First-principles data

According to r2SCAN ΔSCF on r2SCAN+rVV10 geometries, a surface Al atom (bonded to 3 O, and to O of the adsorbate; 0.5 Å above the adsorbate-free surface's top heavy atom) beside reacted acetylacetone (enol) (split into C5H7O2 (on Al) and H (on O)) on clean α-Al2O3(0001) slab (surface concentration Γ = 0.73 nm⁻²) (remark: other products may be lower) has a ΔBE(Al 2p3/2) vs. the substrate peak of 0.49 eV, an Al 2p3/2 XPS shift due to initial-state effects, measured from the substrate's own peak of 0.11 eV and a final-state (screening) contribution to the Al 2p3/2 binding energy shift from the substrate line of 0.38 eV.